DFT results

With HSE, we obtain for Bi on the Sb site in Sc2SbSe (P-6m2, #187) (1 in 12) an energy of substitution of 0.69 eV.
With optB88-vdW, we obtain for Pb substituting for Ag in hcp Ag (P63/mmc) (1 in 36) a D(E) averaged from about 0.4 eV below to about 0.4 eV above E_F of 0.255 states/eV per atom.